{"compound": "MgO", "system": "magnesium-site sodium (Na_Mg), charge -1, atom: Mg with 6 O at 2.00 to 2.11 Å, 4.2 Å from the defect", "method": "PBEsol ΔSCF on r²SCAN geometries", "remark": "such values missed their lab check, which had only other elements; the frozen core may make Mg's shifts 10 to 20% too large", "EB(Mg 2p) − EB(Mg 2p, perfect crystal) [eV]": -0.53}
{"compound": "gallium zinc oxide (amorphous, 2 Ga per 1 Zn)", "system": "O atom (bonded to 2 Ga and 1 Zn; 3.39 Å from the defect) at interstitial H (charge -1; as a hydroxyl; nearest metals Ga at 2.4 Å, Zn at 2.4 Å, Zn at 2.5 Å, Ga at 3.0 Å and Ga at 3.4 Å)", "method": "LAK on r²SCAN geometries", "remark": "such values missed their lab check; a learned potential made the glass; metals trap two of the electrons; includes a lasting rearrangement of the glass", "¹⁷O quadrupolar coupling constant C_Q [MHz]": 4.85}
{"compound": "monoclinic HfO2", "space_group": "P21/c", "system": "Ta on Hf's site next to interstitial N, in its lowest form at each charge", "method": "DD-r²SCAN", "remark": "the pair may not be bound; not checked against measurements", "charge-state +3 relaxation volume, Fermi level pinned to the valence band edge [Å³]": -0.5, "relaxation volume in charge state +3 with the Fermi level at the conduction band minimum [Å³]": 3.3}
{"compound": "otherwise H-covered Si(110)", "system": "band of the bend of SiH bonded to three Si (8 modes per cell) at the reacting site after the step SnCl4(g) → SnCl3* + Cl* (at two bonded surface atoms (bare Si and bare Si)), 1.3 nm² cell", "method": "rev-vdW-DF2", "remark": "not checked against measurements; the product may have lower forms", "IR intensity per cell with the field normal to the surface [km/mol]": 3.0}
{"compound": "Nb6 cluster adsorbed on clean ZrN(100)", "system": "lowest-energy geometry found, no chemical reaction with the support", "method": "r²SCAN+rVV10", "remark": "this method missed its lab check", "binding energy per atom relative to isolated adatoms (positive = bound) [eV]": 1.63, "energy cost of splitting off one atom as an isolated adatom [eV]": 2.37, "energy per metal atom referenced to the bulk phase of the metal [eV]": 1.25, "E_bind per atom, free-atom reference (positive = stable) [eV]": 5.51, "energy to split into supported clusters of 4 and 2 atoms [eV]": 1.71, "energy to split into supported clusters of 3 and 3 atoms [eV]": 3.27}
{"compound": "TaN", "space_group": "Fm-3m, no. 225", "system": "brittle cleavage parallel to the (100) crystallographic plane, tantalum and nitrogen in the top layer of each fracture surface, split between planes spaced 2.20 Å apart", "method": "DFT (r2SCAN)", "remark": "not checked against measurements; in r2SCAN the structure is unstable, or nearly so, even before it's strained; r2SCAN probably overstates the clean faces' magnetism; the slab has begun to turn into another phase", "unrelaxed cleavage energy (total for both faces) [J/m^2]": 3.74, "rigid W_sep per broken bond [eV]": 1.13}
{"compound": "OH-terminated α-cristobalite SiO₂(101) with 4.9 OH nm⁻² as single silanols", "system": "reaction O-Zr(NEtMe)2(OH)* + H2O → O-Zr(NEtMe)(OH)2* + HNEtMe (co-reactant's ligand exchange; following O-H* + Zr(NEtMe)4 → O-Zr(NEtMe)3* + HNEtMe and then O-Zr(NEtMe)3* + H2O → O-Zr(NEtMe)2(OH)* + HNEtMe; the grafted Zr is bonded to one O and one OH of the surface), lateral cell size 1.63 nm²", "method": "r²SCAN+rVV10", "vibrational zero-point contribution to the energy barrier from the adsorbed state [eV]": -0.07, "ΔZPE‡ relative to the separated reactants [eV]": 0.04, "ZPE correction to the pre-reaction adsorption energy [eV]": 0.11, "ZPE contribution to ΔE_rxn (separated products relative to separated reactants) [eV]": 0.11}
{"compound": "isolated Re atom on substrate-free single-layer h-BN with a 21.8° misorientation tilt boundary of pentagons and heptagons having homonuclear N-N bonds", "system": "activated state for permeation through the membrane", "method": "r²SCAN+rVV10", "remark": "the saddle is unconfirmed", "out-of-plane position relative to the sheet center plane [angstrom]": 2.32, "net atomic charge of Re from Bader analysis [e]": 0.28, "m_Hirshfeld(Re) [μ_B]": 3.17, "N↑ − N↓ [μ_B]": 3, "distance of closest approach between Re and N atoms [angstrom]": 1.92, "sheet deformation energy [eV]": 1.52}
{"compound": "4H-SiC", "system": "carbon-site fluorine complexed with carbon-site phosphorus (F_C–P_C), 4H polytype, charge +1, spin 1/2, on the quasi-cubic site of C and the quasi-cubic site of C, about C1 symmetry, nucleus: P with 4 Si at 2.16 to 2.24 Å, part of the defect, 3.54 Å from the atom with the most spin", "method": "r²SCAN on HSE06 geometries", "remark": "the isotropic part lacks core polarization", "A_iso(³¹P) [MHz]": 59.6, "anisotropic part of the ³¹P hyperfine tensor, (A∥ − a_iso)/2 [MHz]": 6.42}
{"compound": "regular Hf–O bond, near-interface, HfO₂ on InAs(001) with In termination", "system": "3.2 Å into the amorphous HfO2 from interface 1, the upper cation-terminated (001) face of InAs against HfO2, total charge 0, reaction: among the atoms of Hf-O + H2, a step that breaks In-O, In-O, O-Hf, O-Hf, Hf-O and H-H and forms In-O, In-H, O-Hf, O-H, O-Hf, Hf-O and Hf-O", "method": "RPBE", "remark": "one path at one site in one model; not checked against measurements", "initial-state energy relative to the isolated neutral site and gas-phase H₂ [eV]": 0.80, "final-state energy on the reaction path, measured from the unreacted neutral site and isolated H₂ [eV]": 0.99}
{"compound": "CuAl₂", "space_group": "I4/mcm, no. 140", "system": "randomly distributed substitutional Pd on Cu sites, 11.9 defects per 100 lattice sites, i.e. 36% of the Cu sublattice", "method": "LDA on PBEsol geometries", "g(EF), electronic density of states per atom at the Fermi level [states/(eV atom)]": 0.38}
{"compound": "Si substituted at the Zr position in non-crystalline Ni₅₀Zr₅₀", "system": "mean value over the sites sampled", "method": "RPBE on r²SCAN geometries", "remark": "not checked against measurements; a learned potential made the glass; some hops differ from the host atom's; only 1 site gave a value; sites were chosen for an easy hop of the host's atom", "binding energy to a neighboring Zr vacancy (positive = attractive) [eV]": -0.02}
{"compound": "Ga-La co-doped wurtzite AlN with 8.33% Ga and 8.33% La on the cation sites", "system": "unstressed, one Al₄₀Ga₄La₄N₄₈ SQS, uniform polarity inversion across the flat-layer hexagonal state", "method": "r²SCAN+rVV10", "transition-state volume per cation [Å³]": 21.46, "transition-state c/a ratio": 1.294, "calculated bandgap energy (at the transition state) [eV]": 2.73}
{"compound": "ferroelectric Pca2_1 Hf₀.₅Zr₀.₅O₂(001) film sandwiched between Ti-terminated TiN(111) electrodes under short-circuit conditions", "system": "8 cation planes thick, ordered alloy, rock-salt TiN strained to the film, abrupt single-domain model, polarization relative to cubic fluorite, Nb in place of the metal of the electrode's first plane at the top interface, polarized toward the top interface", "method": "RPBE on r²SCAN+rVV10 geometries", "remark": "not checked against measurements", "out-of-plane electric field in the film (negative when opposite to the polarization) [MV/cm]": 4.5}
{"compound": "the reaction SiH2CH3* → SiHCH3* + H* on Pt(111)", "method": "harmonic transition-state theory on optB88-vdW//rev-vdW-DF2", "remark": "the same calculation in rev-vdW-DF2 missed its lab check on barriers; no saddle was found on the path; a reactant or product has no intact minimum; further bonds break past the saddle", "log10(kf/s⁻¹) at 200 °C": 13.0, "log10(kf/s⁻¹) at 300 °C": 13.1, "log10(kf/s⁻¹) at 400 °C": 13.1}
{"compound": "reaction Ni(iPr-amd)2* → Ni(iPr-amd)* + iPr-amd* on Al-terminated Ni2Al3(10-11)", "system": "iPr-amd: N,N'-diisopropylacetamidinate", "method": "optB88-vdW//rev-vdW-DF2", "remark": "this method puts whole depositions too far uphill", "ΔrE for separately adsorbed species [eV]": -1.24}
{"compound": "amorphous phase of MgAl₂O₄", "system": "one Kr atom, at one cell's bottleneck, in a ring of 4 Al, 2 Mg and 6 O atoms, centred 1.55 Å from the nearest atom of the undisturbed glass, closest contact Kr to Al 2.59 Å, at the transition state", "method": "r²SCAN+rVV10", "remark": "a learned potential made the glass; bonds of the glass change; a lower path may be missing", "ω_harm of the guest (highest mode, fixed host) [cm-1]": 220, "2nd highest harmonic frequency of the guest (host atoms fixed) [cm-1]": 170}
{"compound": "P at the Σ11 (332)[1-10] symmetric tilt grain boundary in fcc Cu", "system": "most stable site, one solute atom per 1.20 nm²", "method": "DFT (r2SCAN)", "shortest P-Cu distance from the solute [angstrom]": 2.30, "QTAIM charge of the P solute [e]": -0.58, "V_Voronoi of the P solute [Å³]": 10.9}
{"compound": "indium gallium oxide (amorphous, 3 In per 1 Ga)", "system": "O atom (bonded to 4 In; 2.57 Å from the defect) at an O vacancy (charge +2; the missing O was bonded to 3 In and 1 Ga; nearest metals In at 1.9 Å, In at 2.2 Å, Ga at 2.4 Å, In at 2.6 Å and In at 3.3 Å)", "method": "DFT (r2SCAN)", "remark": "not checked against measurements; a learned potential made the glass; without the cell's charged background, about 0.2 eV higher per unit of positive charge; with the core hole its sign may differ", "initial-state ΔBE(O 1s) vs. the O mean in the defect-free film [eV]": 0.66, "defect-induced initial-state shift in the O 1s binding energy of the same atom [eV]": 0.65}
{"compound": "heavily doped BP (F-43m) with 1.56% substitution of P by Ge ([Ge] = 6.7×10²⁰ cm⁻³)", "system": "periodically repeated neutral dopants, lattice constants fixed at the undoped r2SCAN values, no SOC", "method": "LAK on r²SCAN geometries", "remark": "not checked against measurements", "Fermi level position below the valence band maximum [eV]": 0.213, "depth of the Fermi level below the CBM [eV]": 1.878}
{"compound": "restructured hexagonal La₂O₃(0001) surface, hydroxylated with OH groups, onto which 5.0 HCl per nm² have been adsorbed", "system": "removal of one surface atom as H2O(g), A = 1.20 nm² per surface cell", "method": "r²SCAN+rVV10", "remark": "not checked against measurements; a rebuilt layer, which a real surface needn't reach; an upper bound", "lowest-energy removal cost among the sites examined, any ligands taken off the surface [eV]": 1.88}
{"compound": "pristine Pd(111)", "system": "O atom (in C5O5W; bonded to C; O-C 1.14 Å) of reacted W(CO)6 (split into C5O5W (on Pd) and CO (on Pd)), θ = 0.95 nm⁻²", "method": "r²SCAN on r²SCAN+rVV10 geometries", "remark": "other products may be lower", "Bader effective charge of oxygen in the ground state [e]": -1.09}
{"compound": "carbon interstitial near the heterointerface of an amorphous Al₂O₃ film on amorphous InGaZn₄O₇", "system": "5.5 Å into the amorphous Al2O3 from interface 2, bonded to 1 Al + 2 O at charge +2", "method": "TASK", "remark": "one site in one model; shallow levels aren't counted", "stable charge state across the a-InGaZn₄O₇ band gap [e]": 2}
{"compound": "fluorine-passivated α-Al₂O₃(0001) with 10.2 fluorine atoms per nm²", "system": "ligand transfer F* + Al(CH3)3 → CH3* + AlF(CH3)2, which hands CH3 to a top Al atom (originally bonded to 2 O and 2 F; already with 1 CH3 in place of as many F), A = 1.37 nm² per surface cell", "method": "r²SCAN+rVV10", "remark": "the starting surface has a lower form", "ZPE correction to the adsorption energy before reaction [eV]": 0.02}
{"compound": "reaction MoH2Cp2(g) + 9 O2(g) → Mo(s) + 8 CO2(g) + 2 CO(g) + 6 H2(g)", "method": "RPBE//rev-vdW-DF2", "remark": "this method missed its lab check, putting depositions too far uphill", "electronic reaction energy ΔEr [eV]": -34.02, "reaction free energy ΔG(T = 200 °C, pi = 1 bar for each gas) [eV]": -38.30, "reaction free energy ΔG(T = 300 °C, pi = 1 bar for each gas) [eV]": -39.03, "reaction free energy ΔG(T = 400 °C, pi = 1 bar for each gas) [eV]": -39.79}
{"compound": "reaction CHC* → CH* + C* on Ru/Si-terminated CsCl-type RuSi(110) precovered with 14.4 Si per nm²", "system": "lateral cell area: 0.97 nm²", "method": "harmonic transition-state theory on r²SCAN+rVV10//rev-vdW-DF2", "remark": "the same calculation in rev-vdW-DF2 missed its lab check on clean surfaces' barriers; an adsorbed state may be short-lived; the surface itself rearranges", "log10(kf/s⁻¹) at 200 °C": -6.2, "log10(kf/s⁻¹) at 300 °C": -2.7, "log10(kf/s⁻¹) at 400 °C": -0.3}
{"compound": "NbB2", "space_group": "P6/mmm", "system": "In migration by the vacancy mechanism, on Nb's site, paired with a vacancy of Nb", "method": "optB86b-vdW on r²SCAN geometries", "remark": "the same calculation in r2SCAN missed its lab check", "extrinsic diffusion activation energy (fixed vacancy concentration) [eV]": 5.34}
{"compound": "reaction Ru(C6H6)(chd)* → Ru(cyclo[CCHCHCHCHCH])(chd)* + H* on Al-terminated RuAl(100) precovered with 14.9 Al per nm²", "system": "1.61 nm² cell, chd: 1,3-cyclohexadiene", "method": "harmonic transition-state theory on RPBE//rev-vdW-DF2", "remark": "the layer is metastable; may be too fast, as any rise to the separated fragments isn't counted", "log10 of the reactive sticking coefficient at 300 °C": -18.0}
{"compound": "VAl₃", "space_group": "I4/mmm, no. 139", "system": "D0₂₂, uniaxial tension along [001], other stresses relaxed", "method": "DFT (r2SCAN)", "remark": "run without spin, though a magnetic state lies lower at the highest stress; past the first instability in r2SCAN", "interatomic distance of the most elongated V-Al neighbor pair at 17.5% strain in tension [angstrom]": 3.044, "interatomic distance of the most elongated V-Al neighbor pair at 20% strain in tension [angstrom]": 3.084, "interatomic distance of the most elongated V-Al neighbor pair at 22.5% strain in tension [angstrom]": 3.125, "interatomic distance of the most elongated V-Al neighbor pair at 25% strain in tension [angstrom]": 3.165, "interatomic distance of the most elongated V-Al neighbor pair at 27.5% strain in tension [angstrom]": 3.206, "interatomic distance of the most elongated V-Al neighbor pair at 30% strain in tension [angstrom]": 3.248}
{"compound": "indium zinc oxide (amorphous, 2 In per 1 Zn)", "system": "In atom (bonded to 5 O; to 6 O without the defect; 2.49 Å from the defect) at an O vacancy holding one H (charge -1; as H on metal; the missing O was bonded to 4 In; nearest metals In at 1.7 Å, In at 2.4 Å, In at 2.5 Å, In at 2.5 Å and Zn at 2.8 Å)", "method": "DFT (r2SCAN)", "remark": "not checked against measurements; a learned potential made the glass; it may ionize in a larger cell; metals trap two of the electrons, and in HSE06 such forms are almost never as stable as charge +1; includes a lasting rearrangement of the glass; without the cell's charged background, about 0.2 eV higher per unit of positive charge; with the core hole its sign may differ", "initial-state ΔBE(In 1s) vs. the In mean in the defect-free film [eV]": 0.23, "defect-induced initial-state shift in the In 1s binding energy of the same atom [eV]": 0.43}
{"compound": "C on Si's site with added H near the interface of nitrided SiO2 on the polar faces of 4H-SiC", "system": "0.7 Å deep on the 4H-SiC side of interface 1, nitrided SiO₂/Si-face 4H-SiC(0001)", "method": "hybrid DFT (HSE06)", "remark": "one site in one model; the passivant doesn't stay bonded at the defect; its depth differs with its charge; this method missed its lab check", "isotropic C-13 hyperfine coupling of the atom with the most spin at charge state +2 [MHz]": 97.6}
{"compound": "In₂O₃ (amorphous)", "system": "O atom (bonded to 3 In; 3.70 Å from the defect) at interstitial H (charge -1; as a hydroxyl; nearest metals In at 2.5 Å, In at 2.7 Å, In at 2.9 Å, In at 2.9 Å and In at 3.1 Å)", "method": "DFT (r2SCAN)", "remark": "not checked against measurements; a learned potential made the glass; the structure isn't a minimum in HSE06; it may ionize in a larger cell; metals trap two of the electrons, and in HSE06 such forms are almost never as stable as charge +1; without the cell's charged background, about 0.2 eV higher per unit of positive charge; with the core hole its sign may differ", "initial-state ΔBE(O 1s) vs. the O mean in the defect-free film [eV]": -0.55, "defect-induced initial-state shift in the O 1s binding energy of the same atom [eV]": -0.09}